Calculations on Mg4PtPdGe2 (P-6m2) with PET-MAD-S 1.6 (machine-learned potential) yield a cell volume per atom of 17.9 Å³ per atom.

With HSE12, we obtain for La5Pb2O12 (C2/m) a cell volume per atom of 16.2 Å³ per atom.

Calculations on Rh5Pt4(001) surface (I4/mmm) (5.8 Å film) with DFT-HSE06 yield a work function Φ of 5.30 eV.

Calculations on the (100) surface of BiSb3Te6 (Imm2) (8.7 Å film) with DFT-HSE06 (remark: doubtful) yield a density of electronic states g(E) within roughly 0.2 eV on either side of the Fermi level of 0.267 states/eV per atom.

With DFT-r2SCAN, we obtain for Tl substituting for Al in ScFe4Ga4Al4 (I4/mmm) (6.25% Tl) a density of electronic states g(E) within roughly 0.4 eV on either side of the Fermi level of 0.476 states/eV per atom, a spin polarisation in the vicinity of the Fermi level of -28.46 %, a total magnetization of the cell of 30.67 μB and a largest on-site spin moment of 2.245 μB.

Calculations on PbZr3O7 (P21/m) with DD-RSH-CAM yield a calculated widest gap in the density of states around EF of 5.062 eV and a calculated HOMO-LUMO gap of 5.062 eV.

Calculations on Li_Pd (5-fold site) in LaPd2Al4Si (P4/nmm) (1 in 8) with DFT-PBEsol yield a density of electronic states g(E) within roughly 0.4 eV on either side of the Fermi level of 0.358 states/eV per atom.

With HSE12s, we obtain for BaZrN2(100) surface (P4/nmm) (8.3 Å film) a conduction band minimum below the vacuum level of 1.16 eV.

Calculations on Ti2TaMoCo12 (Fmm2) with DFT-r2SCAN (remark: doubtful) yield a density of electronic states g(E) within roughly 0.4 eV on either side of the Fermi level of 0.811 states/eV per atom, a spin polarisation in the vicinity of the Fermi level of -45.58 %, a largest on-site spin moment of 1.554 μB and an enthalpy of mixing ΔH_mix from the Pmm2 end members TiMoCo6 and TiTaCo6 of -1.077 meV per atom.

With DFT-HSE06, we obtain for Ba4AgIn(101) surface (P4/mmm) (15.9 Å film) (remark: doubtful: it includes the strain energy of another functional's geometry) a surface formation energy of 0.47 J/m^2.

With DFT-r2SCAN, we obtain for Ir_Ru (next to 1 Ag, 7 Al, 2 Co and 4 Ru) in Ru3CoAgAl5 (Cm) (1 in 9) a density of electronic states g(E) within roughly 0.4 eV on either side of the Fermi level of 0.352 states/eV per atom, a spin polarisation in the vicinity of the Fermi level of -15.85 %, a total magnetization of the cell of 6.996 μB and a largest on-site spin moment of 2.039 μB.

Calculations on N_O in Ca4Bi2O (I4/mmm) (1 in 5) with r2SCAN+D3(BJ)-ATM yield a ΔE_sub of 4.41 eV.

With DFT (LDA), we obtain for the (110) surface of RbTlS (C2/m) (8.4 Å film) a VBM depth below vacuum of 3.53 eV.

With DFT-r2SCAN, we obtain for a neutral N vacancy (site 1 of 3) in HfZr3N2 (Cmmm) (24-atom cell, from the pure elements) an E_form of 4.44 eV.

Calculations on Cl_S (site 1 of 2) in Cu2CdGeS3Te (Cm) (1 in 12) with DFT-HSE06 (remark: doubtful: it includes the strain energy of another functional's geometry) yield a ΔE_sub of 0.86 eV.

With DFT-HSE06, we obtain for W4NiIr5Co6 (P1) (close pair) a density of electronic states g(E) within roughly 0.4 eV on either side of the Fermi level of 0.360 states/eV per atom, a spin polarisation in the vicinity of the Fermi level of 30.78 % and a largest on-site spin moment of 1.953 μB.